DFT results

Q: What does PBEsol (partly with r2SCAN force constants) + T-matrix and Boltzmann transport give for a Mn atom occupying a Si lattice site in zinc-blende carborundum (charge state +1, 2 unpaired electrons, free-carrier scattering neglected, defect concentration 1 × 10²⁰ cm⁻³) (remark: the same calculation in r2SCAN missed its lab check on dopants that give free carriers; the defect's scattering is probably a little low; leaves out scattering by the defect's spin or reorientation; may not be converged in the phonon mesh; from a small supercell, whose images affect the defect strongly)?
A: The κ_lat(200 K) is 403 W m-1 K-1, the κ_lat(400 K) is 194 W m-1 K-1 and the κ_lat(600 K) is 133 W m-1 K-1.